Calculated properties

ScInN₂ [P4/mmm], (110) surface plane, 4.6 Å film; PBE (remark: doubtful: it includes the strain energy of another functional's geometry); surface energy γ 0.78 J/m2
CoNi₂Si₆ [Immm], (100) surface plane, 7.5 Å film; MACE-MPA-0 (machine-learned potential); surface energy γ 1.33 J/m2
Ti₅Te₂Se₂ [C2/m], (110) surface plane, 10.0 Å film; PBEsol; surface energy γ 1.44 J/m2
ZrN [P6₃/mmc], (101̄0) surface plane, 5.5 Å film; PBEsol; surface energy γ 1.66 J/m2
fcc Yb [Fm3̄m], (001) surface plane, 21.5 Å film; LAK (remark: doubtful: it includes the strain energy of another functional's geometry); surface energy γ 0.46 J/m2
TaTe₄ [P4/mcc], (110) surface plane, 9.4 Å film; PBEsol (remark: doubtful: it includes the strain energy of another functional's geometry); surface energy γ 0.21 J/m2
orthorhombic PdSe₂, (100) surface plane, 15.8 Å film; PBE; surface energy γ 0.24 J/m2
3R-CuInO₂, (112̄0) surface plane, 6.6 Å film; PET-MAD-S 1.6 (machine-learned potential); surface energy γ 1.05 J/m2
BaPtSi₃ [I4mm], (100) surface plane, 4.4 Å film; SevenNet-l3i5 (machine-learned potential); surface energy γ 0.55 J/m2
In [I4/mmm], (001) surface, 4.6 Å film; PW91 (remark: doubtful: it includes the strain energy of another functional's geometry); surface energy γ 0.45 J/m2 [measured: In (I4/mmm): mean surface energy = 0.674 J/m² (high temperature, near melting point)]
body-centered cubic Mo, (111) surface plane, 6.3 Å film; spline MEAM (force field); surface energy γ 3.22 J/m2 [measured: Mo (Im-3m): mean surface energy = 1.96 J/m² (solid at melting point)]
In₂PSb [P3m1], (112̄0) surface plane, 8.7 Å film; LDA; surface energy γ 0.46 J/m2